Computed values

Calculations on GdTa₄O₁₂ [Pm] with DFT-r2SCAN yield a shear elastic modulus of 70.8 GPa, an elastic modulus of 176 GPa, a transverse contraction ratio of 0.24, a mass per unit volume of 7.69 g/cm³, a bulk modulus of 113 GPa and a Ranganathan–Ostoja-Starzewski anisotropy index of 0.58.
Calculations on C₁₈H₁₂Br₅Fe₂N₆S₆ [R3] with r2SCAN+rVV10 yield a shear elastic modulus of 5.5 GPa, an elastic modulus of 14.5 GPa, a transverse contraction ratio of 0.32, a mass per unit volume of 2.31 g/cm³, a bulk modulus of 13.8 GPa and a Ranganathan–Ostoja-Starzewski anisotropy index of 1.8.
Calculations on Sr₄IrO₆ [R3̄c] with DFT-r2SCAN yield a shear elastic modulus of 51.5 GPa, an elastic modulus of 133 GPa, a transverse contraction ratio of 0.29, a mass per unit volume of 6.51 g/cm³, a bulk modulus of 106 GPa and a Ranganathan–Ostoja-Starzewski anisotropy index of 0.42.
With DFT-r2SCAN, we obtain for BaPtAgSn₂ [P4/nmm] a shear elastic modulus of 28.7 GPa, an elastic modulus of 76.0 GPa, a transverse contraction ratio of 0.33, a mass per unit volume of 8.88 g/cm³, a bulk modulus of 72.6 GPa and a Ranganathan–Ostoja-Starzewski anisotropy index of 0.36.
Experiment gives ReP3 (phase not stated) a density of 7.3 g/cm³ (pycnometer). With DFT-r2SCAN, we obtain for ReP₃ [Pnma] a shear elastic modulus of 139 GPa, an elastic modulus of 333 GPa, a transverse contraction ratio of 0.20, a mass per unit volume of 7.47 g/cm³, a bulk modulus of 178 GPa and a Ranganathan–Ostoja-Starzewski anisotropy index of 0.37.
With DFT-r2SCAN, we obtain for Pt₃In₄ [R3̄m] a shear elastic modulus of 20.8 GPa, an elastic modulus of 58.9 GPa, a transverse contraction ratio of 0.41, a mass per unit volume of 11.8 g/cm³, a bulk modulus of 111 GPa and a Ranganathan–Ostoja-Starzewski anisotropy index of 5.0.
Calculations on MnNiP [P6̄2m] with DFT-r2SCAN yield a shear elastic modulus of 85.1 GPa, an elastic modulus of 213 GPa, a transverse contraction ratio of 0.25, a mass per unit volume of 6.79 g/cm³, a bulk modulus of 141 GPa and a Ranganathan–Ostoja-Starzewski anisotropy index of 0.02.
With DFT-r2SCAN, we obtain for Ca2NF [I41/amd] a shear elastic modulus of 53.7 GPa, an elastic modulus of 130 GPa, a transverse contraction ratio of 0.21, a mass per unit volume of 3.07 g/cm³, a bulk modulus of 69.8 GPa and a Ranganathan–Ostoja-Starzewski anisotropy index of 0.53.
Calculations on HfZrCoIr [F-43m] with DFT-r2SCAN yield a shear elastic modulus of 73.9 GPa, an elastic modulus of 195 GPa, a transverse contraction ratio of 0.32, a mass per unit volume of 12.7 g/cm³, a bulk modulus of 177 GPa and a Ranganathan–Ostoja-Starzewski anisotropy index of 0.00.
Calculations on Ca₂IrGe₂ [C2/m] with DFT-r2SCAN yield a shear elastic modulus of 47.2 GPa, an elastic modulus of 116 GPa, a transverse contraction ratio of 0.23, a mass per unit volume of 6.47 g/cm³, a bulk modulus of 70.3 GPa and a Ranganathan–Ostoja-Starzewski anisotropy index of 0.28.
Measurements on CuSCN (phase not stated) find a density of 2.846 g/cm³. With DFT-r2SCAN, we obtain for β-CuSCN [P6₃mc] a shear elastic modulus of 16.4 GPa, an elastic modulus of 44.7 GPa, a transverse contraction ratio of 0.36, a mass per unit volume of 2.98 g/cm³, a bulk modulus of 45.0 GPa and a Ranganathan–Ostoja-Starzewski anisotropy index of 4.5.
With DFT-r2SCAN, we obtain for Zr₂NiSi₃ [Fmmm] a shear elastic modulus of 98.0 GPa, an elastic modulus of 243 GPa, a transverse contraction ratio of 0.24, a mass per unit volume of 5.69 g/cm³, a bulk modulus of 152 GPa and a Ranganathan–Ostoja-Starzewski anisotropy index of 0.12.